Simulation summary

With HSE, we obtain for a Si–C defect pair (Si_{Zr}–C_{O}) in monoclinic zirconia (charge +1, spin 1/2, on the O site with 4 Zr at a mean 2.21 Å, about C1 symmetry, nucleus: O with 3 Zr at 2.06 to 2.18 Å, 2.86 Å from the atom with the most spin) (remark: this charge is never the stable one) a net p spin on the atom (in its PAW sphere) of 0.006 electrons. With HSE, we obtain for Si on Al's site next to a vacancy of O in θ-Al2O3 [C2/m] (charge 0, spin 1/2, on the Al site with 4 O at a mean 1.77 Å and the O site with 3 Al at a mean 1.79 Å, about C1 symmetry, nucleus: O with 4 Al at 1.79 to 2.01 Å, 2.01 Å from the atom with the most spin) a net p spin on the atom (in its PAW sphere) of 0.023 electrons.